Computed values

Cd5 S4 Te1 (I-4m2) by PET-OMat-S (machine-learned potential) => volume 28.0 Å3/atom
TeMoS6 (P4/mmm) by r²SCAN+rVV10 => density of states N(E) averaged over approximately EF ± 0.2 eV 0.606 states/eV per atom